Calculated properties

Compound; Symmetry; System; Method; Remark; Result
corundum (alumina); -; Sc at the Al position, charge +1, spin 1/2, about C1 symmetry, nucleus: O with 4 Al at 1.89 to 2.07 Å, 2.39 Å from the atom with the most spin; DD-PBE0 on HSE06 geometries; -; "isotropic ¹⁷O hyperfine coupling a -36.1 MHz; axial ¹⁷O hyperfine coupling b (A∥ = a + 2b) -42.0 MHz; quadrupole coupling eQVzz/h of ¹⁷O -2.58 MHz; net spin on the atom (in its Voronoi cell) 0.245 electrons"
baddeleyite-type hafnium oxide; -; Nb at the Hf position next to interstitial O, charge -2, spin 1/2, about C1 symmetry, nucleus: O with 1 Nb at 2.03 Å, 3 Hf at 2.11 to 2.82 Å and 1 O at 2.31 Å, 2.03 Å from the atom with the most spin; HSE06; -; "isotropic ¹⁷O hyperfine coupling a 0.98 MHz; axial ¹⁷O hyperfine coupling b (A∥ = a + 2b) -4.02 MHz; quadrupole coupling eQVzz/h of ¹⁷O -2.10 MHz; field-gradient asymmetry η 0.53; net spin on the atom (in its Voronoi cell) 0.023 electrons; net p spin on the atom (in its PAW sphere) 0.006 electrons"
monoclinic gallium oxide; -; In at the Ga position next to a vacancy on the Ga sublattice, charge -2, spin 1/2, on the Ga site with 4 O at a mean 1.84 Å and the Ga site with 6 O at a mean 2.00 Å, about Cs symmetry, nucleus: O with 4 Ga at 1.87 to 2.10 Å, 2.72 Å from the atom with the most spin, mean of 2 alike; r²SCAN on HSE06 geometries; in a test radical the isotropic part was over 25% off the all-electron value; "isotropic ¹⁷O hyperfine coupling a -5.28 MHz; axial ¹⁷O hyperfine coupling b (A∥ = a + 2b) -6.28 MHz"
MgO; Fm-3m; Na on Mg's site next to Ti on Mg's site, charge -1, spin 1, about C2v symmetry, nucleus: O with 6 Mg at 2.10 to 2.11 Å, 4.72 Å from the atom with the most spin, mean of 4 alike; PBEsol on HSE06 geometries; -; "isotropic ¹⁷O hyperfine coupling a -1.06 MHz; axial ¹⁷O hyperfine coupling b (A∥ = a + 2b) -0.13 MHz; quadrupole coupling eQVzz/h of ¹⁷O 0.06 MHz; net spin on the atom (in its Voronoi cell) 0.001 electrons"
rutile GeO2; P42/mnm; Mo on Ge's site, charge 0, spin 1, about D2h symmetry, nucleus: O with 3 Ge at 1.88 to 1.91 Å, 3.93 Å from the atom with the most spin, mean of 8 alike; r²SCAN on HSE06 geometries; in a test radical the isotropic part was over 25% off the all-electron value; "isotropic ¹⁷O hyperfine coupling a -1.18 MHz; axial ¹⁷O hyperfine coupling b (A∥ = a + 2b) -0.22 MHz"
monoclinic zirconia; P21/c; Ni at the Zr position, charge +1, spin 1/2, about C1 symmetry, nucleus: O with 1 Ni at 1.93 Å and 2 Zr at 2.42 to 2.47 Å, with the most spin; DD-PBE0 on HSE06 geometries; a lower, rearranged state exists; "isotropic ¹⁷O hyperfine coupling a -52.7 MHz; axial ¹⁷O hyperfine coupling b (A∥ = a + 2b) -130 MHz; quadrupole coupling eQVzz/h of ¹⁷O -13.0 MHz; net spin on the atom (in its Voronoi cell) 0.914 electrons"
ordered Hf0.5Zr0.5O2; Pc; Ga at the Hf position next to W at the Hf position, polar orthorhombic phase, Hf and Zr in alternate (001) planes, charge 0, spin 1/2, about C1 symmetry, nucleus: O with 1 W at 2.04 Å, 2 Zr at 2.15 to 2.33 Å and 1 Hf at 2.31 Å, 2.04 Å from the atom with the most spin; r²SCAN on HSE06 geometries; in a test radical the isotropic part was over 25% off the all-electron value; "isotropic ¹⁷O hyperfine coupling a -3.77 MHz; axial ¹⁷O hyperfine coupling b (A∥ = a + 2b) -4.87 MHz"
quartz (silica); P3221; S at the O position next to a vacancy on the Si sublattice, charge +1, spin 1/2, about C1 symmetry, nucleus: O with 1 Si at 1.59 Å, 2.07 Å from the atom with the most spin; DD-PBE0 on HSE06 geometries; this charge is never the stable one; "isotropic ¹⁷O hyperfine coupling a -124 MHz; axial ¹⁷O hyperfine coupling b (A∥ = a + 2b) -51.0 MHz; net spin on the atom (in its Voronoi cell) 0.303 electrons"
cubic yttrium oxide; -; Hf at the Y position next to N at the O position, charge -1, spin 1/2, on the Y site with 6 O at a mean 2.28 Å, about C1 symmetry, nucleus: O with 4 Y at 2.22 to 2.29 Å, 4.16 Å from the atom with the most spin; r²SCAN on HSE06 geometries; in a test radical the isotropic part was over 25% off the all-electron value; "isotropic ¹⁷O hyperfine coupling a -18.1 MHz; axial ¹⁷O hyperfine coupling b (A∥ = a + 2b) -3.79 MHz"
zircon-type ZrSiO4; -; N at the O position next to a vacancy on the O sublattice, charge +2, spin 1/2, about Cs symmetry, nucleus: O with 1 Si at 1.63 Å and 2 Zr at 2.15 to 2.29 Å, 2.89 Å from the atom with the most spin, mean of 2 alike; PBEsol on HSE06 geometries; -; "isotropic ¹⁷O hyperfine coupling a -1.13 MHz; axial ¹⁷O hyperfine coupling b (A∥ = a + 2b) -2.83 MHz; quadrupole coupling eQVzz/h of ¹⁷O -2.69 MHz; net spin on the atom (in its Voronoi cell) 0.016 electrons"
wurtzite ZnO; P63mc; Bi on Zn's site, charge +2, spin 1/2, about C3v symmetry, nucleus: O with 3 Zn at 2.06 to 2.07 Å and 1 Bi at 2.11 Å, 3.38 Å from the atom with the most spin; DD-PBE0 on HSE06 geometries; -; "isotropic ¹⁷O hyperfine coupling a -59.7 MHz; axial ¹⁷O hyperfine coupling b (A∥ = a + 2b) -28.4 MHz; quadrupole coupling eQVzz/h of ¹⁷O -3.97 MHz; net spin on the atom (in its Voronoi cell) 0.160 electrons"